DFT results

r2SCAN meta-GGA run on NiSi (Pnma), B trapped at a vacancy of Ni, B next to 4 Si and 1 Ni finished: smallest ħω of the three localized B modes in a rigid host lattice = 52 meV, ħω_2 of B in the frozen host (ω_1 ≤ ω_2 ≤ ω_3) = 71 meV, vibrational quantum hν of B in a rigid host (stiffest of three modes) = 74 meV